Calculations on TiSn$_{2}$ [I4/mcm] with DFT (PBEsol) yield a N(E) within ~0.2 eV of E$_{F}$ of 0.786 states/eV per atom. With DFT (PBEsol), we obtain for Nb2CN [R-3m] (-1.5% biaxial strain in the (0001) plane) an average volume per atom of 11 Å³ per atom. With DFT (PBE), we obtain for InGaAlN$_{3}$ [P3m1] a calculated band-gap energy of 0.7 eV. With GFN1-xTB (tight binding), we obtain for CoPtNi$_{2}$Si$_{4}$ [Pm] (-2% uniaxial strain along [001]) (remark: doubtful: it relaxed to a cell whose proportions differ from the given one's by over 8%) an E$_{strain}$ of 1.767 meV/atom and a uniaxial normal stress (compression negative) of -2.077 GPa.